{"compound": "surface-fluorinated (1̄11)-oriented monoclinic HfO₂ (fluorine areal density 18.3 nm⁻²)", "system": "surface Hf atom (bonded to 4 F and 4 O; 2.3 Å below the adsorbate-free surface's top heavy atom) beside intact adsorbed MoO2Cl2, coverage 0.76 × 10¹⁴ cm⁻²", "method": "r2SCAN on r2SCAN+rVV10 geometries", "remark": "the surface is metastable, as it has a lower form; a bond of the surface opens", "ground-state Bader charge of Hf [e]": 2.74, "Hf Bader charge (core-hole state, incl. hole charge) [e]": 2.92}